First-principles data

Task: estimate the r2SCAN result for decohesion at a (111) layer of phosphorus atoms substituting for rhodium in rhodium (Rh) [Fm-3m] (Γ_P = 4.0 nm⁻² (1 per 4 primitive 2D cells), cell charge q = 0, cleaved between atomic planes spaced by 2.19 Å) (remark: not checked against measurements).
Answer: change in the work of rigid separation from the pure host value, per phosphorus atom -1.06 eV, critical cleavage stress σc for rigid separation 29.6 GPa and relative change in peak traction with respect to the pure crystal -14.3 %